DFT results

compound, space group, case, theory, remark, base-10 logarithm of the solid solubility of chlorine at 100 °C in atoms per matrix atom, base-10 logarithm of the solid solubility of chlorine at 400 °C in atoms per matrix atom, base-10 logarithm of the solid solubility of chlorine at 800 °C in atoms per matrix atom
TiSi2, "Fddd, orthorhombic", "interstitial Cl, kick-out configuration with Cl on the Si site, in equilibrium with 1 bar HCl and 1 bar H2, provided no compound precipitates", r²SCAN, not checked against measurements, -64.0, -37.7, -25.4